Calculated properties

monoclinic hafnium(IV) oxide (P2_1/c), complex of an O vacancy defect and S substituting for O, 3-fold Hf-coordinated O site (mean distance 2.08 Å) and 3-fold Hf-coordinated O site (mean distance 2.08 Å), total magnetic moment 1 μB for q = +1 and 0 μB for q = 0, metastable configuration for q = 0; r2SCAN (remark: this method missed its lab check); donor level (1+/0) above E_v 3.72 eV; donor level (1+/0) below E_c 0.87 eV
monoclinic zirconium(IV) oxide (P2_1/c), Pb substituting for Zr, net magnetization 0 μB (q = 0), 1 μB (q = -1); DD-r²SCAN (remark: one charge is never the lowest (negative U); the host also self-traps holes; such values missed their lab check); vertical emission energy for radiative hole capture at charge state -1 2.45 eV; E_abs for hole photoemission to the valence band from q = 0 (vertical) 4.82 eV
SiO2 (amorphous, OH coverage 4.1 nm⁻²), reaction (O)2ZrCl2* + H2O → (O)2ZrCl(OH)* + HCl (co-reactant's ligand exchange; following O-H* + ZrCl4 → O-ZrCl3* + HCl and then O-H* + O-ZrCl3* → (O)2ZrCl2* + HCl; the grafted Zr is bonded to two O and one OH of the surface), 1.45 nm² supercell; transition-state theory on rev-vdW-DF2//r²SCAN+rVV10 (remark: r2SCAN+rVV10 missed its lab check on barriers; one patch of a glass that a learned potential made; the products lie above the transition state); log10 k for the surface reaction of the adsorbed reactant (k in s⁻¹, 400 °C) 6.3
NH2NH(ads) on PF3-precovered Ru(0001) with a PF3 areal density of 2.9 × 10^14 cm⁻², surface cell area 1.02 nm²; RPBE//rev-vdW-DF2 (remark: the same calculation in rev-vdW-DF2 missed its lab check on clean surfaces); formation energy w.r.t. NH3(g) + H2(g) 1.01 eV; adsorption energy relative to that on the clean surface (positive = destabilized) -0.08 eV
Mo growth on Mo(110) by thermal ALD, half-cycle A: MoF5, half-cycle B: Al(CH3)3, doses: 10 Pa for 2 s then 100 Pa for 10 s, with 5 s purges; a mean-field microkinetic model on rev-vdW-DF2 (worse than guessing on published processes) (remark: this model missed its lab check; saturation is unsure, as dense layers rebuild the surface; no growth of Mo, with solid C favoured; that may be false, as this functional puts deposition too far uphill); net areal density of Mo atoms added per cycle at 200 °C 0.00 atoms/nm²; net areal density of Mo atoms added per cycle at 300 °C 0.00 atoms/nm²; net areal density of Mo atoms added per cycle at 400 °C 0.00 atoms/nm²